Simulation summary

| compound | space group | method | remark | result |
|---|---|---|---|---|
| GeSSe | No. 14 | HSE06+D3(BJ) | - | hole effective mass mh* harmonically averaged over directions 0.737 m₀; G_Hill 10.28 GPa; modulus of elasticity (Hill average) 25.92 GPa; highest Γ-point phonon frequency of the simulation cell 436.5 1/cm; Voigt-Reuss-Hill Poisson ratio ν_VRH 0.261 |
| lithium manganese gallium oxide (LiMn2GaO4) | No. 121 | TASK | not the ground state | hole effective mass mh* harmonically averaged over directions 1.302 m₀; maximum site-projected spin moment 4.547 μB |
| yttrium scandium indium nitride (YSc3In2N6) | No. 156 | r2SCAN+D3(BJ)-ATM+SOC | - | hole effective mass mh* harmonically averaged over directions 0.426 m₀ |
| Rb2Au2Se3S | Amm2 | r2SCAN | doubtful | hole effective mass mh* harmonically averaged over directions 3.923 m₀ |
| potassium cadmium thorium sulfide (K2CdThS4) | No. 10 | r2SCAN+D4 | - | hole effective mass mh* harmonically averaged over directions 0.839 m₀ |
| indium gallium iodide (InGaI6) | No. 5 | rVV10 | - | hole effective mass mh* harmonically averaged over directions 1.096 m₀; G_Hill 7.83 GPa; modulus of elasticity (Hill average) 20.28 GPa; Voigt-Reuss-Hill Poisson ratio ν_VRH 0.295 |
| Ca3AsFBr2 | No. 123 | PBEsol | - | hole effective mass mh* harmonically averaged over directions 0.319 m₀; G_Hill 26.18 GPa; modulus of elasticity (Hill average) 64.44 GPa; C11 98.58 GPa; C12 16.24 GPa |
| Cs4AuBr2Cl | No. 10 | mBEEF | doubtful | hole effective mass mh* harmonically averaged over directions 2.692 m₀ |
| Be4SiC3N8 | No. 5 | mBJ | - | hole effective mass mh* harmonically averaged over directions 1.924 m₀ |
| RbCaAuS2 | Cmme | r2SCAN | - | hole effective mass mh* harmonically averaged over directions 1.334 m₀ |
| sodium calcium bismuth oxide (NaCa2BiO) | No. 123 | mBJ | - | hole effective mass mh* harmonically averaged over directions 0.260 m₀ |
| ZnPb2Br5Cl | No. 8 | PBEsol | - | hole effective mass mh* harmonically averaged over directions 0.937 m₀; G_Hill 7.79 GPa; modulus of elasticity (Hill average) 20.20 GPa; Voigt-Reuss-Hill Poisson ratio ν_VRH 0.296; longitudinal sound speed in the polycrystalline material 2.174 km s⁻¹ |